DFT results

G0W0 with the Bethe-Salpeter equation (from r2SCAN) predicts that Lu2CaO4 (space group Pnma, No. 62) has a calculated optical gap by G0W0 and the Bethe-Salpeter equation of 5.70 eV, an energy of the lowest direct exciton by G0W0 and the Bethe-Salpeter equation of 5.70 eV and a calculated binding energy of the exciton that the optical gap counts of 0.46 eV. G0W0 with the Bethe-Salpeter equation (from r2SCAN) predicts that polar orthorhombic ZrO2 (remark: estimated for the indirect exciton, with the direct one at 5.38 eV) has a calculated optical gap by G0W0 and the Bethe-Salpeter equation of 5.23 eV. When ZrO2 (phase not stated) is measured, the band gap is 5.8 eV (indirect).